Computed values

Formula & Symmetry & Theory & ¹¹⁹Sn quadrupole splitting [mm/s] \\
\hline
t-barium tin tetrafluoride & - & r2SCAN+rVV10 & 2.15 \\
CoSn$_3$PO$_4$ & R3m, No. 160 & r2SCAN+rVV10 & 5.16 \\